When a substitutional La impurity at the Zr site adjacent to a substitutional Sc impurity at the Zr site (LaZr–ScZr) in monoclinic ZrO2 [P2_1/c] (charge -1, spin 1/2, about C1 symmetry, nucleus: Sc with 7 O at 2.03 to 2.66 Å, part of the defect, 2.04 Å from the atom with the most spin) is calculated with PBEsol on HSE06 geometries (remark: not checked against measurements; this charge is never the stable one), the ⁴⁵Sc quadrupolar coupling constant C_Q is 12.6 MHz.